{"compound": "(021)-oriented SrPb3S4 surface", "space_group": "Cmmm, No. 65", "method": "r2SCAN+rVV10", "IP [eV]": 4.45}